| formula | space group | case | theory | remark | Δρ⊥/ρ0 (orbital, averaged over three axes, Bλ = 100 T·nm) [%] | Δρ⊥/ρ0 (orbital, averaged over three axes, Bλ = 1000 T·nm) [%] | orbital Δρ/ρ (B ∥ I, three-axis average, Bℓ = 100 T nm) [%] | orbital Δρ/ρ (B ∥ I, three-axis average, Bℓ = 1000 T nm) [%] |
|---|---|---|---|---|---|---|---|---|
| beta′-AgZn | - | r2SCAN lattice parameters and atomic positions | r2SCAN + Boltzmann transport with a constant mean free path | not checked against measurements | 0.61 | 16 | 0.16 | 6.2 |
| Ag2LaSi2 | I4/mmm | r2SCAN lattice parameters and atomic positions | LAK + Boltzmann transport with a constant mean free path | not checked against measurements | 0.64 | 19 | 0.41 | 14 |
| Ge5Ti6 | Ibam | structure optimized with r2SCAN, axes chosen so that b > a > c | PBEsol + Boltzmann transport with a constant mean free path | not checked against measurements | 4.8 | 97 | 2.2 | 32 |
| D022 NbNi3 | - | r2SCAN lattice parameters and atomic positions | HSE06 + Boltzmann transport with a constant mean free path | not checked against measurements | 0.22 | 14 | 0.17 | 11 |